Simulation summary

When the elementary step CH<sub>3</sub>C(CH<sub>3</sub>)N* + O* → CH<sub>3</sub>C(CH<sub>2</sub>)N* + OH* on Co(0001) is calculated with optB88-vdW//rev-vdW-DF2 (remark: not checked against measurements), the ΔE of reaction with adsorbates at infinite separation is 0.37 eV.

When a surface Ga atom (bonded to 3 N, and to N of the adsorbate; 0.1 Å below the adsorbate-free surface's top heavy atom) beside reacted SiMe3(NMe2) (split into C4H12NSi (on Ga and N) and CH3 (on Ga)) on bare GaN(10-10) (coverage 1.01 per nm²) is calculated with HSE06 ΔSCF on r2SCAN+rVV10 geometries (remark: its lab check passed, but had no case like this; other products may be lower), the Ga 2p3/2 relative binding energy (substrate line set to zero) is 0.19 eV.

We ran r2SCAN on an O atom (bonded to 2 In and 1 Ga; 3.55 Å from the defect) at interstitial H (charge +1; as a hydroxyl; nearest metals In at 2.4 Å, Ga at 2.5 Å, In at 2.6 Å, Ga at 3.0 Å and Ga at 3.4 Å) in amorphous In-Ga oxide (In:Ga = 1:5) (remark: not checked against measurements; a learned potential made the glass; without the cell's charged background, about 0.2 eV higher per unit of positive charge; with the core hole its sign may differ) and found that its initial-state O 1s core-level shift (CLS) from the mean O binding energy in the defect-free film is -0.32 eV and its change in the atom's initial-state O 1s binding energy on introducing the defect is -0.02 eV.

When tetrakis(dimethylamido)hafnium adsorbed on a full inhibitor layer of butanethiol (bound by BuSH + OH* → C4H9S* + H2O; 3.0 per nm²) on hydroxylated monoclinic ZrO2(-111), with 4.5 bridging OH per nm² (1.33 nm² cell, gas at 10 Pa) is calculated with transition-state theory on r2SCAN+rVV10 (remark: not checked against measurements; with estimated vibrations), the log10 of the equilibrium fractional coverage by the intact molecule at 250 °C, ignoring reactions is -6.4.

We ran r2SCAN on an O atom (bonded to 4 In; 2.52 Å from the defect) at interstitial H (charge -1; as H on metal; nearest metals In at 1.9 Å, In at 1.9 Å, Ga at 2.8 Å, Ga at 2.9 Å and In at 3.2 Å) in amorphous mixed oxide of indium, gallium and zinc in the atomic proportions 4:2:3 (remark: such values missed their lab check; a learned potential made the glass; usually not the lowest form at this charge) and found that its ¹⁷O C_Q is -1.86 MHz and its asymmetry η<sub>Q</sub> of the quadrupole coupling tensor is 0.33.

When diffusion of the interstitial O along the coincidence interface of Al3Sc(111) with Ti-terminated TiN(111) (near-coincidence 1:4 cell, rotated through 0°, TiN layer under -3.4% and -3.4% in-plane strain) is calculated with PBEsol (remark: the same calculation in r2SCAN missed its lab check; an idealized interface), the migration barrier E<sub>m</sub>, [10-1] direction is 0.88 eV, the migration barrier E<sub>m</sub>, [-12-1] direction is 0.88 eV, the migration barrier along the easiest direction, referenced to bulk is 0.46 eV and the migration barrier in the easiest direction minus the bulk's, plus the segregation energy is -0.15 eV.

We ran r2SCAN on r2SCAN+rVV10 geometries on a surface O atom (bonded to 2 Hf; accepting an H bond from N; 0.8 Å below the adsorbate-free surface's top heavy atom) beside reacted Hf(NMe2)4 (turned into C8H25HfN4 (with H from the slab, on Hf and O)) on hydroxylated monoclinic HfO2(001), with 7.6 bridging OH per nm² (coverage 0.95 per nm²) (remark: other products may be lower) and found that its ground-state partial charge on O from Bader analysis is -1.27 e and its atoms-in-molecules (AIM) charge on O with the core vacancy present and its charge counted is -0.77 e.

We ran RPBE//r2SCAN+rVV10 on the reaction 1/2 F2(g) → F(surface) on F-covered AlN(10-10) at a coverage of 13.0 F atoms/nm², starting from the clean surface (0.93 nm² surface cell) (remark: not checked against measurements; a rebuilt layer, which a real surface needn't reach; not fully relaxed) and found that its avg. reaction energy, zero to current coverage is -3.67 eV and its mean energy of reaction for raising the coverage from 8.6 per nm² to this value is -3.16 eV.

We ran r2SCAN on an O atom (bonded to 4 In; 2.67 Å from the defect) at an O vacancy holding two H (charge +2; as one H on metal and a hydroxyl; the missing O was bonded to 4 In; nearest metals In at 2.0 Å, In at 2.1 Å, In at 2.4 Å, In at 2.6 Å and In at 3.5 Å) in amorphous In-Zn oxide (In:Zn = 1:1) (remark: such values missed their lab check; a learned potential made the glass) and found that its ¹⁷O C_Q is 2.13 MHz and its asymmetry η<sub>Q</sub> of the quadrupole coupling tensor is 0.76.

When monoclinic (P21/c) ZrO2 with N on 3.12% of the anion sites and compensating vacancies on 1.56% of the O sites (stress-free, Zr32O61N2 cell) is calculated with r2SCAN (remark: not checked against measurements), the pseudocubic lattice parameter, shortest axis is 5.164 Å, the pseudocubic lattice parameter b<sub>pc</sub>, with a<sub>pc</sub> ≤ b<sub>pc</sub> ≤ c<sub>pc</sub> is 5.223 Å and the maximum pseudocubic lattice parameter is 5.334 Å.

We ran r2SCAN+rVV10 on a Si atom (in a molecule with no bond to the surface; bonded to 3 O and C) of intact adsorbed SiPh(OMe)3 on amorphous SiO<sub>2</sub> with a surface Si-CH<sub>3</sub> density of 4.1 nm⁻² (θ = 0.69 nm⁻²) (remark: one small patch, and a learned potential made the glass) and found that its length of the shortest silicon–oxygen bond is 1.63 Å, its maximum Si–O bond length is 1.64 Å, its Si-C bond distance is 1.85 Å and its Δz above the uppermost heavy atom of the adsorbate-free surface is 1.4 Å.

When an O atom (bonded to 1 H at 0.99 Å, 1 Ga at 1.96 Å, 1 Zn at 2.24 Å and 1 In at 2.47 Å; bonded to the added H; 4.0 Å into the amorphous InGa3Zn2O8 from the interface) at W on Ga's site with added H (charge +4; 2.8 Å into the amorphous InGa3Zn2O8 from the interface) in a stack of amorphous Al2O3 on amorphous InGa3Zn2O8 is calculated with HSE06 (remark: one small model of the interface; includes a wider rearrangement of the stack; a lower structure may be missing), the q_O (IAO, ground state) is -0.85 e.

When interstitial H in a stack of orthorhombic Hf0.5Zr0.5O2 between TiN(111) electrodes (d = 1.8 Å from the electrode's outermost plane, interface 1, 6.3×10¹³ cm^-2) is calculated with PBEsol (remark: one site in one model; the oxide holds a little charge at the Fermi level; only its sign was checked against measurements), the change in the barrier to electrons at the gate electrode (positive when the effective work function goes up) is 0.00 eV.

We ran ωB97M-V//ωB97X-D3(BJ) on the gas-phase silylation CoCp(CO)2 + SiH4 → Co(SiH3)(CO)2 + CpH (remark: not checked against measurements; the saddle lies below the separated products) and found that its ΔH‡ (298 K, triplet path, vs. separated reactants) is 166.8 kJ/mol.

We ran PBEsol on C15 Ir<sub>2</sub>La (crystal structure from r2SCAN) and found that its product of bulk resistivity and electron mean free path, ρ₀λ, for constant mean free path is 30.6 ×10⁻¹⁶ Ω m².

We ran HSE06 on N on O's site in amorphous Ga2O3 (at an O site originally bonded to Ga at 1.82 Å, Ga at 1.91 Å, Ga at 1.95 Å) (remark: a learned potential made the glass; not checked against measurements, and a related check on crystals missed; a single hole may be bound too weakly; one site in one model) and found that its transition level ε(1+/0) measured down from the CBM is 1.59 eV, its transition level ε(0/1-) measured down from the CBM is 1.20 eV, its transition level ε(1+/0) measured from the VBM is 2.09 eV and its transition level ε(0/1-) measured from the VBM is 2.47 eV.